the Al2Co3Fe (110) surface (space group P4/mmm) was studied in PET-MAD, on structures that it relaxed and DFT didn't (remark: on (110), next to Co and Fe), where its barrier to splitting adsorbed N2 by a learned potential, which relaxed the structures equals 0.59 eV and its transition-state energy for splitting N2 by a learned potential, which relaxed the structures equals -0.316 eV.